First-principles data

compound	space group	case	measured	method	remark	result
cubic NbSrO3	-	-	-	WC	doubtful	density of states within about 0.2 eV of the Fermi level 0.248 states/eV per atom
ReMoP2Cl2	P-6m2, #187	-	-	DFT (LDA)	-	density of states within about 0.2 eV of the Fermi level 0.845 states/eV per atom
Cu2Co	Fm-3m, #225	-	-	DFT-PBE	-	density of states within about 0.2 eV of the Fermi level 1.521 states/eV per atom; spin polarisation near the Fermi level -76.19 %; shear modulus (Hill average) 4.19 GPa; Young's modulus (Hill average) 12.40 GPa; elastic constant C11 106.7 GPa; elastic constant C12 104.2 GPa
Ir2RuSi6	I4/mmm, #139	same cell size and shape as RuCo2Si6	-	RPBE	-	density of states within about 0.2 eV of the Fermi level 0.381 states/eV per atom
PdIrGe2	P21, #4	-	-	DFT (r2SCAN)	-	density of states within about 0.2 eV of the Fermi level 0.529 states/eV per atom
NiAs-type CrTe	-	-	ordered moment 2.45 μB (NiAs type, for Cr)	SCAN	-	density of states within about 0.2 eV of the Fermi level 0.351 states/eV per atom; mean Fermi velocity 4.610 10⁵ m/s; spin polarisation near the Fermi level 99.99 %; largest spin moment on one atom 3.989 μB
Cu3SbSe4	R3m, #160	-	-	revTPSS	-	density of states within about 0.2 eV of the Fermi level 0.590 states/eV per atom
ZrP2	P6/mmm	-	-	DFT-PBEsol	-	density of states within about 0.2 eV of the Fermi level 0.592 states/eV per atom; mean Fermi velocity 6.912 10⁵ m/s
PbSi7	R3m	-	-	DFT (r2SCAN)	-	density of states within about 0.2 eV of the Fermi level 0.110 states/eV per atom
Cd3Y	Fm-3m, #225	-	-	DFT (r2SCAN)	-	density of states within about 0.2 eV of the Fermi level 0.302 states/eV per atom; mean Fermi velocity 9.021 10⁵ m/s
CdAg	Pm-3m	on the lattice of MgAg	-	LAK	-	density of states within about 0.2 eV of the Fermi level 0.248 states/eV per atom
ζ′-SnAu5	-	+1.6% biaxial strain parallel to (10-10), zero out-of-plane strain	-	DFT (r2SCAN)	-	density of states within about 0.2 eV of the Fermi level 0.270 states/eV per atom; mean in-plane stress, positive in tension 3.909 GPa
TaSbCl	P3m1	at 2 GPa	-	PBE+D3(BJ)	-	density of states within about 0.2 eV of the Fermi level 0.427 states/eV per atom; mean Fermi velocity 5.369 10⁵ m/s
InAgTi2	P4mm, #99	ε_[100] = -1%, uniaxial	-	DFT (LDA)	-	density of states within about 0.2 eV of the Fermi level 0.965 states/eV per atom; mean Fermi velocity 2.688 10⁵ m/s; energy relative to the unstrained cell -1.055 meV/atom; uniaxial stress, positive in tension 1.553 GPa
CuHf	P-6m2, #187	same cell size and shape as TiCu	-	DFT-PBE	-	density of states within about 0.2 eV of the Fermi level 0.920 states/eV per atom; mean Fermi velocity 3.736 10⁵ m/s
AlGaNAs	P3m1, #156	-3% biaxial strain parallel to (0001), zero out-of-plane strain	-	DFT-PBEsol	-	density of states within about 0.2 eV of the Fermi level 0.164 states/eV per atom; energy relative to the unstrained cell 22.40 meV/atom; mean in-plane stress, positive in tension -7.786 GPa